Computed values

Within r2SCAN+rVV10, the (100) surface plane of monoclinic Cu2MgSiSe2S2 in C2, #5 (remark: may be polar) is found to have a surface energy σ of 1.18 J m-2.
tetragonal nickel antimonate (NiSb2O6) in P4_2/mnm, #136 was studied in r2SCAN, where its B0 equals 203 GPa.